Computed values

Crystal; System; Theory; Remark; Result
Bi ad-cluster of 4 atoms on Ag(111); lowest-energy flat-lying configuration; r2SCAN+rVV10; -; "minimum intra-cluster Bi-Bi bond length 3.09 angstrom; minimum distance to surface Ag atoms 2.94 angstrom; q_B(cluster) 0.35 e; sum of the Hirshfeld spin moments of the cluster atoms 0.0 μB; cluster/support interaction energy with the isolated cluster kept at its adsorbed geometry (positive for attraction) 5.75 eV"
adsorbed Bi 5-mer on clean rutile-type TiO2(110); lowest-energy flat-lying configuration; r2SCAN+rVV10; depends on the slab's thickness; "minimum intra-cluster Bi-Bi bond length 2.85 angstrom; minimum distance to surface O atoms 2.17 angstrom; q_B(cluster) 1.09 e; sum of the Hirshfeld spin moments of the cluster atoms 0.0 μB; cluster/support interaction energy with the isolated cluster kept at its adsorbed geometry (positive for attraction) 2.40 eV"